Simulation summary

At the LAK on r²SCAN geometries level, an O atom (bonded to 2 In, 1 Ga and 1 Zn at 1.94 to 2.28 Å) in amorphous InGaZnO4 (defect-free, quenched sample 2) (remark: such values missed their lab check; a learned potential made the glass; the sign means little, as η is near 1) shows a ¹⁷O QCC (C_Q) of -1.82 MHz.